Simulation summary

When YPS (P4/nmm) is calculated with r2SCAN, the optical absorption per unit volume of a small spherical particle in water between 400 and 700 nm is 23 μm²/μm³ and the optical absorption per unit volume of a small spherical particle in water between 700 and 1350 nm is 5.4 μm²/μm³.

When Ca2NiCu3Ge4 (P-4m2) is calculated with r2SCAN, the color coordinate L* is 80, the a* (CIELAB colour) is 3, the CIELAB b* is 20 and the CIELAB chroma C* is 20.